r2SCAN+rVV10 gives a Si atom (in SiH3; bonded to 3 H, and to O of the surface) of the adsorbed product of the step O-H* + SiH3(NiPr2) → O-SiH3* + HNiPr2 on hydroxylated α-Al2O3(0001), with 5.1 terminal OH and 5.1 bridging OH per nm² (coverage 0.73 per nm²) (remark: the product may have lower forms) a d<sub>min</sub>(Si–H) of 1.48 Å, a longest Si–H bond length of 1.50 Å, a d(Si–O_surf) of 1.62 Å and a height relative to the topmost heavy atom of the surface before adsorption of 1.3 Å.